[ωB97M-V/SMD//B3LYP-D4 with no outer waters] aqueous [Pb(NH3)2(OH)(H2O)]⁺, distorted seesaw, singlet: lowest Wiberg bond order from Pb to ammonia = 0.34, highest Wiberg bond order from Pb to ammonia = 0.37, Pb–hydroxido Wiberg BO = 0.57, lead–water Wiberg bond order (WBO) = 0.14